CsRuN6H18Cl4O8 in R-3 | r2SCAN+rVV10 | ΔE to next VB (same spin) 0.00 eV | absolute VBM↑–VBM↓ separation 0.45 eV
calcium manganese tungsten oxide Ca2MnWO6 in R3 | r2SCAN+U | band-gap shift per unit pressure -61.6 meV/GPa | calculated volume deformation potential of the band gap aV 7.22 eV | calculated rate of change of the minimum vertical gap with the natural logarithm of volume 6.92 eV | fractional change in magnetic moment per fractional change in volume 0.11 | inverse volume compressibility 117 GPa